Computed values

Compound	System	Theory	Remark	In 3d core-level shift (CLS) from the mean In binding energy in the pristine film [eV]
amorphous In-Zn oxide (In:Zn = 2:1)	In atom (neighbours O at 2.07, 2.11, 2.21 and 2.24 Å; H at 1.75 Å; nearest metal Zn at 3.25 Å; 1.75 Å from the defect) at an O vacancy holding two H (charge 0; as two H on metals; the missing O was bonded to 4 In; nearest metals In at 2.1 Å, In at 2.3 Å, In at 2.4 Å, In at 2.8 Å and Zn at 3.7 Å)	HSE06 ΔSCF on r²SCAN geometries	not checked against measurements; a learned potential made the glass	0.00
amorphous oxide with a metal composition of In:Ga:Zn = 3:2:1	In atom (neighbours O at 2.05, 2.07, 2.14, 2.16 and 2.28 Å; nearest metal Ga at 2.85 Å; 2.43 Å from the defect) at an O vacancy (charge +2; the missing O was bonded to 4 In; nearest metals In at 2.4 Å, In at 2.4 Å, In at 2.6 Å, In at 2.7 Å and Ga at 3.3 Å)	LAK ΔSCF on r²SCAN geometries	not checked against measurements; a learned potential made the glass; includes a lasting rearrangement of the glass; without the cell's charged background, about 0.2 eV higher per unit of positive charge	0.37
amorphous-phase In2O3	In atom (with a share of the trapped electrons; neighbours O at 2.07, 2.12, 2.17 and 2.50 Å; nearest metal In at 2.89 Å; 1.9 Å from the defect) at an O vacancy with one H 3.3 Å away (charge -1; as H on metal; the missing O was bonded to 3 In; the metals nearest to the vacant site are In at 1.4 Å, In at 1.9 Å, In at 2.3 Å, In at 3.1 Å and In at 3.8 Å)	LAK ΔSCF on r²SCAN geometries	not checked against measurements; a learned potential made the glass; metals trap two of the electrons, and in HSE06 such forms are almost never as stable as charge +1; without the cell's charged background, about 0.2 eV higher per unit of positive charge	-0.42
amorphous In-Zn-O with In:Zn = 5:1	In atom (neighbours O at 2.16, 2.16, 2.17, 2.20 and 2.22 Å; H at 1.85 Å; nearest metal Zn at 3.08 Å; 1.85 Å from the defect) at interstitial H (charge -1; as H on metal; nearest metals In at 1.9 Å, In at 1.9 Å, In at 3.1 Å, In at 3.3 Å and Zn at 3.4 Å)	LAK ΔSCF on r²SCAN geometries	not checked against measurements; a learned potential made the glass; usually not the lowest form at this charge; without the cell's charged background, about 0.2 eV higher per unit of positive charge	-0.37
amorphous In-Ga-O with In:Ga = 2:1	In atom (neighbours O at 2.14, 2.14, 2.15, 2.17, 2.21 and 2.44 Å; nearest metal Ga at 3.18 Å; 2.62 Å from the defect) at interstitial H (charge +1; as a hydroxyl; nearest metals In at 2.5 Å, In at 2.6 Å, In at 2.8 Å, Ga at 2.8 Å and In at 3.1 Å)	HSE06 ΔSCF on r²SCAN geometries	not checked against measurements; a learned potential made the glass; without the cell's charged background, about 0.2 eV higher per unit of positive charge	0.01
amorphous In-Ga oxide (In:Ga = 1:1)	In atom (neighbours O at 2.12, 2.13, 2.15, 2.29, 2.29 and 2.31 Å; nearest metal Ga at 2.96 Å), defect-free, quenched sample 8	r²SCAN ΔSCF	not checked against measurements; a learned potential made the glass	0.11
amorphous In-Ga oxide (In:Ga = 3:1)	In atom (neighbours O at 2.09, 2.09, 2.15, 2.17 and 2.19 Å; H at 1.92 Å; nearest metal In at 3.02 Å; 1.92 Å from the defect) at interstitial H (charge -1; as H on metal; nearest metals In at 1.9 Å, In at 1.9 Å, In at 2.4 Å, In at 3.1 Å and In at 3.2 Å)	r²SCAN ΔSCF	not checked against measurements; a learned potential made the glass; usually not the lowest form at this charge; without the cell's charged background, about 0.2 eV higher per unit of positive charge	-0.63